First-principles data

DFT-PBEsol predicts that BMnPb [P21/m] (spins up-up-down-down) has an average nearest-neighbour interatomic distance of 2.197 Å.
DFT-PBEsol predicts that CaMg2P2 [I4/mmm] (remark: without LO-TO splitting) has a highest phonon wavenumber at q = 0 (without LO–TO splitting) of 362 cm^-1.
MACE-MPA-0 (machine-learned potential) gives B2Ni3Sm [P6/mmm] (remark: doubtful: it relaxed to a cell whose proportions differ from the given one's by over 8%) an E_form of -0.4 eV per atom.
DFT-r2SCAN predicts that BCo6Ge2 [P-62m] has a near-Fermi-level density of states (DOS, window half-width ≈ 0.2 eV) of 0.727 states/eV per atom, a spin polarization around the Fermi energy of -68.23 % and a largest on-site spin moment of 1.322 μB.